First-principles data

## KInSe2 (C2/c), (101) surface, against: water
HSE06, as a correction to r2SCAN+rVV10 results
remark: a learned potential puts a cut that couldn't be used 0.11 J/m² lower
HSE06-calculated ionization energy (IE): 5.54 eV
E_vac − EC (HSE06): 3.00 eV